DFT results

4H-carborundum, Sn<sub>C</sub> center, 4H structure, h site of the C sublattice, defect charge +2, 1 × 10^20 defects per cm³, scattering by free carriers omitted; r2SCAN + T-matrix and Boltzmann transport (remark: this method missed its lab check on dopants that give free carriers; rough, as its electronic state depends on the k-points); average mass-only phonon-defect scattering rate at 2 THz 1.3 ns⁻¹; average mass-only phonon-defect scattering rate at 3 THz 11 ns⁻¹; average mass-only phonon-defect scattering rate at 4 THz 78 ns⁻¹; average mass-only phonon-defect scattering rate at 6 THz 310 ns⁻¹; average mass-only phonon-defect scattering rate at 8 THz 79 ns⁻¹; average mass-only phonon-defect scattering rate at 12 THz 76 ns⁻¹